First-principles data

compound, case, functional, remark, ΔE vs. Pca2_1 [meV per formula unit]
"antipolar orthorhombic (Pbca) Hf0.5Zr0.5O2 with Y on 12.5% of the cation sites, Ce on 6.25% of the cation sites and compensating vacancies on 3.12% of the O sites", "stress-free, one quasi-random Hf13Zr13Y4Ce2O62 cell", r2SCAN, not checked against measurements; the polar phase is strongly distorted; a more distorted form of the stress-free polar phase is lower, 8.0
"Dy-substituted Pbca HfO2 (antipolar orthorhombic), Dy/(all cations) = 6.25%, compensating O vacancy site fraction = 1.56%", "zero stress, one Hf30Dy2O63 special quasirandom structure (SQS)", LDA, not checked against measurements, -10.8
non-polar orthorhombic (Pbcn) Hf0.5Zr0.5O2 with Ti on 18.8% of the cation sites, "stress-free, one quasi-random Hf13Zr13Ti6O64 cell", PBEsol, not checked against measurements, 27.5
"Gd,Ge-codoped t-HfO2 (P42/nmc) with 12.5% Gd and 6.25% Ge on the cation sublattice and 3.12% of O sites vacant for charge compensation", "zero stress, one Hf26Gd4Ge2O62 special quasirandom structure (SQS)", r2SCAN+rVV10, "this method missed its lab check; the tetragonal cell is distorted, and is tetragonal only on average", -42.2
antipolar orthorhombic (Pbca) ZrO2 with Al on 6.25% of the cation sites and F on 3.12% of the anion sites, "stress-free, one quasi-random Zr30Al2O62F2 cell", LDA, not checked against measurements, 1.2
tetragonal (P42/nmc) HfO2 with Sc on 12.5% of the cation sites and compensating vacancies on 3.12% of the O sites, "stress-free, one quasi-random Hf28Sc4O62 cell", r2SCAN, "the same calculation in r2SCAN+rVV10 missed its lab check; the tetragonal cell is distorted, and is tetragonal only on average", 15.5
"tetragonal (P42/nmc) phase of Hf0.5Zr0.5O2 doped with Cd on 9.38% of cation sites, with 4.69% of the O sites vacant for charge compensation", "zero stress, one Zr15Hf14Cd3O61 special quasirandom structure (SQS)", r2SCAN+rVV10, "this method missed its lab check; the polar phase is strongly distorted; a more distorted form of the stress-free polar phase is lower; the tetragonal cell is distorted, and is tetragonal only on average", -51.1
antipolar orthorhombic (Pbca) HfO2 with La on 6.25% of the cation sites and compensating vacancies on 1.56% of the O sites, "stress-free, one quasi-random Hf30La2O63 cell", HSE06 on r2SCAN+rVV10 geometries, not checked against measurements, -5.5
monoclinic (P21/c) HfO2 with Al on 6.25% of the cation sites and F on 3.12% of the anion sites, "stress-free, one quasi-random Hf30Al2O62F2 cell", r2SCAN, not checked against measurements, -61.0
dual cation-doped m-Hf0.5Zr0.5O2 (P21/c) with Ga on 6.25% and Sc on 6.25% of cation sites and charge-compensating vacancies on 3.12% of O sites, "zero stress, one Hf14Zr14Ga2Sc2O62 special quasirandom structure (SQS)", PBEsol, not checked against measurements; a more distorted form of the stress-free polar phase is lower, -50.5
"Mg-substituted Pbca Hf0.5Zr0.5O2 (antipolar orthorhombic), Mg/(all cations) = 6.25%, compensating O vacancy site fraction = 3.12%", "zero stress, one Hf15Zr15Mg2O62 special quasirandom structure (SQS)", r2SCAN, not checked against measurements, -8.3
monoclinic (P21/c) Hf0.5Zr0.5O2 with Ta on 6.25% of the cation sites and N on 3.12% of the anion sites, "stress-free, one quasi-random Hf15Zr15Ta2O62N2 cell", HSE06 on r2SCAN+rVV10 geometries, not checked against measurements, -73.3
non-polar orthorhombic (Pbcn) HfO2 with Te on 6.25% of the cation sites, "stress-free, one quasi-random Hf30Te2O64 cell", LDA, not checked against measurements, 124.5
"charge-compensated Co-doped HfO2, space group Pbcn (No. 60), 9.38% cation-site doping, 4.69% of O sites vacant", "zero stress, one Hf29Co3O61 special quasirandom structure (SQS)", r2SCAN+rVV10, not checked against measurements, 124.9
"(In, Nb) co-doped monoclinic Hf0.5Zr0.5O2 (P21/c) with 12.5% In and 12.5% Nb on the cation sites", "zero stress, one Hf12Zr12In4Nb4O64 special quasirandom structure (SQS)", r2SCAN+rVV10, not checked against measurements, -26.3
monoclinic HfO2 (P21/c) alloyed with Ti at 18.8% of the metal sites, "zero stress, one Hf26Ti6O64 special quasirandom structure (SQS)", r2SCAN+rVV10, not checked against measurements, -59.0
tetragonal (P42/nmc) ZrO2 with Ge on 3.12% of the cation sites and uncompensated vacancies on 1.56% of the O sites, "stress-free, one quasi-random Zr31GeO63 cell", r2SCAN, the same calculation in r2SCAN+rVV10 missed its lab check, 11.9
t-phase Hf0.5Zr0.5O2 (P42/nmc) doped with 3.12% Ga (cation-site basis) and 1.56% F (anion-site basis), "zero stress, one Zr16Hf15GaO63F special quasirandom structure (SQS)", r2SCAN+rVV10, this method missed its lab check, 38.9
"tetragonal (P42/nmc) ZrO2 with La on 6.25% of the cation sites, Si on 3.12% of the cation sites and compensating vacancies on 1.56% of the O sites", "stress-free, one quasi-random Zr29La2SiO63 cell", HSE06 on r2SCAN+rVV10 geometries, the same calculation in r2SCAN+rVV10 missed its lab check, -32.3
"t-Hf0.5Zr0.5O2 (space group P42/nmc) with 6.25% Y on cation sites, 1.56% compensating V_O and 3.12% uncompensated V_O, each per O site", "zero stress, one Hf15Zr15Y2O61 special quasirandom structure (SQS)", LDA, the same calculation in r2SCAN+rVV10 missed its lab check, -10.7
monoclinic (P21/c) Hf0.5Zr0.5O2 with S on 3.12% of the anion sites, "stress-free, one quasi-random Hf16Zr16O62S2 cell", PBEsol, not checked against measurements, -61.0
"tetragonal (P42/nmc) HfO2 with Gd on 6.25% of the cation sites, Sc on 6.25% of the cation sites and compensating vacancies on 3.12% of the O sites", "stress-free, one quasi-random Hf28Gd2Sc2O62 cell", HSE06 on r2SCAN+rVV10 geometries, "the same calculation in r2SCAN+rVV10 missed its lab check; the tetragonal cell is distorted, and is tetragonal only on average", -9.7
"antipolar orthorhombic (Pbca) HfO2 with Gd on 6.25% of the cation sites, Ce on 3.12% of the cation sites and compensating vacancies on 1.56% of the O sites", "stress-free, one quasi-random Hf29Gd2CeO63 cell", LDA, not checked against measurements, -9.1
tetragonal (P42/nmc) Hf0.5Zr0.5O2 with Co on 9.38% of the cation sites and compensating vacancies on 4.69% of the O sites, "stress-free, one quasi-random Zr15Hf14Co3O61 cell", LDA, the same calculation in r2SCAN+rVV10 missed its lab check, -36.7
antipolar Pbca polymorph of HfO2 containing 3.12% lanthanum in its cation sublattice and 1.56% fluorine in its anion sublattice, "zero stress, one Hf31LaO63F special quasirandom structure (SQS)", r2SCAN+rVV10, not checked against measurements, -18.8
tetragonal (P42/nmc) HfO2 co-doped with 3.12 at.% Gd and 3.12 at.% Nb (cation basis), "zero stress, one Hf30GdNbO64 special quasirandom structure (SQS)", LDA, the same calculation in r2SCAN+rVV10 missed its lab check, 56.9
antipolar Pbca-HfO2 with 12.5% of the host cations replaced by gallium and 12.5% by niobium, "zero stress, one Hf24Ga4Nb4O64 special quasirandom structure (SQS)", r2SCAN+rVV10, not checked against measurements, 10.0
"charge-compensated Zn-doped HfO2, space group Pbcn (No. 60), 9.38% cation-site doping, 4.69% of O sites vacant", "zero stress, one Hf29Zn3O61 special quasirandom structure (SQS)", r2SCAN+rVV10, not checked against measurements, 125.0
"Y:Hf0.5Zr0.5O2, monoclinic P21/c, with Y on 6.25% of cation sites, compensating V_O on 1.56% and uncompensated V_O on 1.56% of O sites", "zero stress, one Hf15Zr15Y2O62 special quasirandom structure (SQS)", r2SCAN+rVV10, not checked against measurements; a structure wasn't relaxed in its final electronic state, -23.8
monoclinic HfO2 (P21/c) alloyed with Ce at 12.5% of the metal sites, "zero stress, one Hf28Ce4O64 special quasirandom structure (SQS)", HSE06 on r2SCAN+rVV10 geometries, not checked against measurements, -44.6
dual cation-doped m-HfO2 (P21/c) with La on 12.5% and Ge on 6.25% of cation sites and charge-compensating vacancies on 3.12% of O sites, "zero stress, one Hf26La4Ge2O62 special quasirandom structure (SQS)", PBEsol, not checked against measurements; the polar phase is strongly distorted; the monoclinic phase is strongly distorted, -6.8
Hf0.5Zr0.5O2 in the orthorhombic Pbcn structure with 6.25% In and 6.25% Ta substitution on the cation sublattice, "zero stress, one Hf14Zr14In2Ta2O64 special quasirandom structure (SQS)", r2SCAN+rVV10, not checked against measurements, 66.9